Simulation summary

r2SCAN+U+rVV10 gives NaMo6Cl13 (P-1) a magnetic moment of 0.00 μ_B/atom.
r2SCAN+U gives MnCuAg2O4 (P2/m) a magnetic moment of 0.00 μ_B/atom.